First-principles data

- N4 Nb1 Ta2 V1 (P-6m2, No. 187), Fe(V), 1-in-4 replacement: r2SCAN+rVV10 (remark: doubtful: the moment doesn't fit the electron count, so bands are partly filled on this k-mesh) calculated occupied-unoccupied gap 0.000 eV
- Cu₂ZnSnS₄ (copper zinc tin sulphide) (I-4, No. 82), Hf(Cu) (site 1 of 2), 1-in-8 replacement: r2SCAN-L calculated occupied-unoccupied gap 0.000 eV
- tetragonal barium molybdate(VI), Pb(Mo), 1-in-4 replacement: RS-DDH calculated occupied-unoccupied gap 3.937 eV, net magnetic moment of the simulation cell (spin only) 2 μ_B, largest local spin magnetic moment μ_spin 0.758 μ_B
- 4H-zinc monosulfide (P6₃mc, No. 186), Sn(S) (site 1 of 2), 1-in-16 replacement: B3PW91 calculated occupied-unoccupied gap 0.000 eV
- As1 Ga9 In15 Se11 Te12 (P31m, No. 157): r2SCAN+D3(BJ) (remark: doubtful: the moment doesn't fit the electron count, so bands are partly filled on this k-mesh) calculated occupied-unoccupied gap 0.000 eV
- Ag3 P1 Se4 (Pmn2₁, No. 31), Si(Se) (site 1 of 3), doped with 12.5% silicon: DD-PBE0 calculated occupied-unoccupied gap 0.000 eV
- Sn7SiGe8 (P1): SG4 calculated occupied-unoccupied gap 0.000 eV
- In3GaN2As2 (Cm), neutral H interstitial, 48-atom cell: HSE06 calculated occupied-unoccupied gap 0.000 eV
- NiAs-type MgTe (P63/mmc), Re substituting for Mg, 1 in 18: revM11 calculated occupied-unoccupied gap 5.925 eV, net magnetic moment of the simulation cell (spin only) 1 μ_B, largest local spin magnetic moment μ_spin 1.064 μ_B
- In3Ga4PAs6 (Cm), Ge substituting for As (site 5 of 6), 8.33% Ge: LDA calculated occupied-unoccupied gap 0.000 eV
- La2 Ni1 O6 Zn1 (C2/m, No. 12), V(La)⁰, 40 atoms per supercell: r²SCAN calculated occupied-unoccupied gap 0.000 eV
- Al2 Ru1 (Fddd, No. 70), Tl(Al), doped with 3.12% thallium: r²SCAN calculated occupied-unoccupied gap 0.141 eV
- AgF (P63/mmc), neutral F vacancy, 36-atom cell: r2SCAN+D4 calculated occupied-unoccupied gap 0.000 eV
- Hf2 S4 Se2 Ti1 (P-3m1, No. 164), As(Se), 1-in-8 replacement: LDA calculated occupied-unoccupied gap 0.000 eV
- In4Al2NP5 (Pm), neutral Al-on-P antisite (site 1 of 5), 24-atom cell: HSE06 calculated occupied-unoccupied gap 0.000 eV
- Hf1 O6 V2 (C2/m, No. 12): EV93 calculated occupied-unoccupied gap 0.430 eV